| Formula | Space group | Functional | Result | lab value |
|---|---|---|---|---|
| AgCuHgPbSe4 | I-4 | DFT (PBEsol) | C33 62.48 GPa; C44 21.01 GPa; Voigt-Reuss-Hill Poisson ratio ν_VRH 0.382; longitudinal wave speed cL in a polycrystal 3.243 km s⁻¹; isotropic aggregate VS 1.417 km s⁻¹; θD from the mean sound velocity 159.8 K | - |
| VNb2W3 | P4/mmm | DFT (PBEsol) | C33 402.9 GPa; C44 54.10 GPa; Voigt-Reuss-Hill Poisson ratio ν_VRH 0.369; longitudinal wave speed cL in a polycrystal 5.010 km s⁻¹; isotropic aggregate VS 2.282 km s⁻¹; θD from the mean sound velocity 305.7 K | - |
| Ti4AlO2S | P-6m2 | DFT (PBEsol) | C33 302.5 GPa; C44 128.7 GPa; Voigt-Reuss-Hill Poisson ratio ν_VRH 0.262; longitudinal wave speed cL in a polycrystal 7.989 km s⁻¹; isotropic aggregate VS 4.536 km s⁻¹; θD from the mean sound velocity 652.5 K | - |
| LaFe2In2B | P4/mmm | DFT (PBEsol) | C33 185.0 GPa; C44 89.06 GPa; Voigt-Reuss-Hill Poisson ratio ν_VRH 0.223; longitudinal wave speed cL in a polycrystal 5.406 km s⁻¹; isotropic aggregate VS 3.227 km s⁻¹; θD from the mean sound velocity 415.9 K | - |
| Cd2ScGe | P4/mmm | DFT (PBEsol) | C33 106.6 GPa; C44 39.68 GPa; unscreened plasma energy averaged over polarisation directions 5.710 eV; intraband plasma frequency ωp (E ∥ ab) 5.922 eV; free-carrier plasma energy in the c direction 5.261 eV; ⟨ρλ⟩ (orientational average) 12.88 10⁻¹⁶ Ω m² | - |
| Cs3F2Cl | P-3m1 | WC | C33 33.10 GPa; C44 14.37 GPa; Voigt-Reuss-Hill Poisson ratio ν_VRH 0.305; longitudinal wave speed cL in a polycrystal 2.877 km s⁻¹; isotropic aggregate VS 1.523 km s⁻¹; θD from the mean sound velocity 162.9 K | - |
| ZrNi2Sn | P63/mmc | DFT (PBEsol) | C33 245.7 GPa; C44 72.10 GPa; Voigt-Reuss-Hill Poisson ratio ν_VRH 0.308; longitudinal wave speed cL in a polycrystal 5.428 km s⁻¹; isotropic aggregate VS 2.860 km s⁻¹; θD from the mean sound velocity 381.3 K | ZrNi2Sn (Heusler, Fm-3m): Debye temperature 318 K |
| Cu2ZnCl4 | I-42m | GFN1-xTB (tight binding) | C33 34.82 GPa; C44 9.71 GPa; Voigt-Reuss-Hill Poisson ratio ν_VRH 0.352; longitudinal wave speed cL in a polycrystal 3.012 km s⁻¹; isotropic aggregate VS 1.439 km s⁻¹; θD from the mean sound velocity 168.2 K | - |
| CoNiCuSn2 | P3m1 | hybrid DFT (HSE06) | C33 242.5 GPa; C44 53.33 GPa; Voigt-Reuss-Hill Poisson ratio ν_VRH 0.306; longitudinal wave speed cL in a polycrystal 4.906 km s⁻¹; isotropic aggregate VS 2.595 km s⁻¹; θD from the mean sound velocity 346.4 K | - |
| Mg3La3Zn2Al | P-62m | HSEsol | C33 82.78 GPa; C44 39.58 GPa; Voigt-Reuss-Hill Poisson ratio ν_VRH 0.294; longitudinal wave speed cL in a polycrystal 4.086 km s⁻¹; isotropic aggregate VS 2.207 km s⁻¹; θD from the mean sound velocity 250.0 K | - |
| BaMgAlSn2 | I-4m2 | DFT (PBEsol) | C33 57.02 GPa; C44 13.69 GPa; Voigt-Reuss-Hill Poisson ratio ν_VRH 0.338; longitudinal wave speed cL in a polycrystal 3.532 km s⁻¹; isotropic aggregate VS 1.747 km s⁻¹; θD from the mean sound velocity 193.4 K | - |
| LaHfSbO6 | P312 | DFT (PBEsol) | C33 148.8 GPa; C44 57.08 GPa; Voigt-Reuss-Hill Poisson ratio ν_VRH 0.323; longitudinal wave speed cL in a polycrystal 5.498 km s⁻¹; isotropic aggregate VS 2.814 km s⁻¹; θD from the mean sound velocity 386.8 K | - |
| Ba2PdCu | R3m | DFT (PBEsol) | C33 22.63 GPa; C44 3.14 GPa; Voigt-Reuss-Hill Poisson ratio ν_VRH 0.329; longitudinal wave speed cL in a polycrystal 2.344 km s⁻¹; isotropic aggregate VS 1.184 km s⁻¹; θD from the mean sound velocity 121.0 K | - |
| TaTiHf4Si4 | P4/m | DFT (PBEsol) | C33 237.3 GPa; C44 138.0 GPa; maximum phonon frequency at Γ (simulation cell) 447.9 cm⁻¹; Voigt-Reuss-Hill Poisson ratio ν_VRH 0.221; longitudinal wave speed cL in a polycrystal 5.488 km s⁻¹; isotropic aggregate VS 3.285 km s⁻¹ | - |
| Ta2TiSiC4 | P3m1 | DFT (PBEsol) | C33 343.4 GPa; C44 53.08 GPa; Voigt-Reuss-Hill Poisson ratio ν_VRH 0.333; longitudinal wave speed cL in a polycrystal 6.173 km s⁻¹; isotropic aggregate VS 3.086 km s⁻¹; θD from the mean sound velocity 441.3 K | - |
| Cs2PbCl4Br2 | I4/mmm | DFT-LDA | C33 26.22 GPa; C44 13.44 GPa; Voigt-Reuss-Hill Poisson ratio ν_VRH 0.292; longitudinal wave speed cL in a polycrystal 2.597 km s⁻¹; isotropic aggregate VS 1.407 km s⁻¹; θD from the mean sound velocity 150.5 K | - |
| NbMo6 | R-3m | DFT (PBEsol) | C33 403.5 GPa; C44 141.3 GPa; Voigt-Reuss-Hill Poisson ratio ν_VRH 0.301; longitudinal wave speed cL in a polycrystal 6.502 km s⁻¹; isotropic aggregate VS 3.468 km s⁻¹; θD from the mean sound velocity 461.7 K | - |
| NaInRuH6 | P312 | hybrid DFT (HSE06) | C33 42.17 GPa; C44 7.70 GPa; Voigt-Reuss-Hill Poisson ratio ν_VRH 0.319; longitudinal wave speed cL in a polycrystal 4.136 km s⁻¹; isotropic aggregate VS 2.132 km s⁻¹; θD from the mean sound velocity 317.3 K | - |
| HfNbSe2Te2 | P-3m1 | rVV10 | C33 46.18 GPa; C44 13.68 GPa; Voigt-Reuss-Hill Poisson ratio ν_VRH 0.232 | - |
| HfTi3C2As2 | P3m1 | DFT (PBEsol) | C33 311.8 GPa; C44 156.5 GPa; Voigt-Reuss-Hill Poisson ratio ν_VRH 0.298; longitudinal wave speed cL in a polycrystal 6.197 km s⁻¹; isotropic aggregate VS 3.322 km s⁻¹; θD from the mean sound velocity 463.3 K | - |
| NbMo2AlC2 | P63/mmc | DFT (PBEsol) | C33 377.7 GPa; C44 142.9 GPa; Voigt-Reuss-Hill Poisson ratio ν_VRH 0.248; longitudinal wave speed cL in a polycrystal 7.569 km s⁻¹; isotropic aggregate VS 4.379 km s⁻¹; θD from the mean sound velocity 624.4 K | - |
| SrTa2Pt2 | I4/mmm | DFT (PBEsol) | C33 155.0 GPa; C44 51.84 GPa; unscreened plasma energy averaged over polarisation directions 4.103 eV; intraband plasma frequency ωp (E ∥ ab) 4.053 eV; free-carrier plasma energy in the c direction 4.202 eV; ⟨ρλ⟩ (orientational average) 16.55 10⁻¹⁶ Ω m² | - |
| Ni3InSi2 | P6/mmm | DFT (PBEsol) | C33 326.2 GPa; C44 68.89 GPa; unscreened plasma energy averaged over polarisation directions 4.916 eV; intraband plasma frequency ωp (E ∥ ab) 3.557 eV; free-carrier plasma energy in the c direction 6.869 eV; ⟨ρλ⟩ (orientational average) 14.60 10⁻¹⁶ Ω m² | - |
| Nb3Ru4Al | I4/mmm | DFT (PBEsol) | C33 327.6 GPa; C44 112.6 GPa; Voigt-Reuss-Hill Poisson ratio ν_VRH 0.333; longitudinal wave speed cL in a polycrystal 6.165 km s⁻¹; isotropic aggregate VS 3.083 km s⁻¹; θD from the mean sound velocity 418.6 K | - |
| LaScPt2Ga2 | P-3m1 | DFT (PBEsol) | C33 127.5 GPa; C44 17.58 GPa; unscreened plasma energy averaged over polarisation directions 4.104 eV; intraband plasma frequency ωp (E ∥ ab) 4.060 eV; free-carrier plasma energy in the c direction 4.190 eV; ⟨ρλ⟩ (orientational average) 15.25 10⁻¹⁶ Ω m² | - |
| KNaTiWN4 | I-4 | DFT (PBEsol) | C33 72.62 GPa; C44 31.39 GPa; maximum phonon frequency at Γ (simulation cell) 1002 cm⁻¹; K2TiWN4–Na2TiWN4 mixing energy (I-4 endmembers as reference) 18.91 meV per atom; Voigt-Reuss-Hill Poisson ratio ν_VRH 0.283; longitudinal wave speed cL in a polycrystal 4.666 km s⁻¹ | - |
| ordered Mg0.5Zn0.5Zr | P4/mmm | DFT (PBEsol) | C33 111.0 GPa; C44 71.84 GPa; unscreened plasma energy averaged over polarisation directions 4.787 eV; intraband plasma frequency ωp (E ∥ ab) 5.300 eV; free-carrier plasma energy in the c direction 3.545 eV; ⟨ρλ⟩ (orientational average) 9.776 10⁻¹⁶ Ω m² | - |
| delta-WN | - | DFT (r2SCAN) | C33 726.2 GPa; C44 124.0 GPa; Voigt-Reuss-Hill Poisson ratio ν_VRH 0.307; longitudinal wave speed cL in a polycrystal 6.308 km s⁻¹; isotropic aggregate VS 3.331 km s⁻¹; θD from the mean sound velocity 510.5 K | - |
| Ca2AuO2Br | R-3m | DFT (PBEsol) | C33 112.5 GPa; C44 17.04 GPa; Voigt-Reuss-Hill Poisson ratio ν_VRH 0.337; longitudinal wave speed cL in a polycrystal 4.087 km s⁻¹; isotropic aggregate VS 2.028 km s⁻¹; θD from the mean sound velocity 252.3 K | - |
| Zr4C2SSe | P-6m2 | DFT (PBEsol) | C33 324.6 GPa; C44 146.9 GPa; Voigt-Reuss-Hill Poisson ratio ν_VRH 0.221; longitudinal wave speed cL in a polycrystal 7.047 km s⁻¹; isotropic aggregate VS 4.218 km s⁻¹; θD from the mean sound velocity 557.4 K | - |
| YSbO4 | I41/amd | DFT (PBEsol) | C33 281.5 GPa; C44 51.66 GPa; Voigt-Reuss-Hill Poisson ratio ν_VRH 0.342; longitudinal wave speed cL in a polycrystal 6.040 km s⁻¹; isotropic aggregate VS 2.958 km s⁻¹; θD from the mean sound velocity 405.3 K | - |
| ZrNbBi | I4/mmm | DFT (PBEsol) | C33 238.9 GPa; C44 15.79 GPa; Voigt-Reuss-Hill Poisson ratio ν_VRH 0.399 | - |